Calculated properties

| Crystal | Case | Theory | Remark | ¹⁷O quadrupolar coupling constant C_Q [MHz] |
|---|---|---|---|---|
| amorphous In-Zn oxide (In:Zn = 1:3) | O atom (bonded to 2 In and 3 Zn; 2.58 Å from the defect) at an O vacancy (charge 0; the missing O was bonded to 2 In and 2 Zn; nearest metals Zn at 1.5 Å, In at 1.9 Å, In at 2.4 Å, Zn at 2.6 Å and Zn at 3.0 Å) | HSE06 on r²SCAN geometries | such values missed their lab check; a learned potential made the glass; it may ionize in a larger cell; includes a lasting rearrangement of the glass | 1.74 |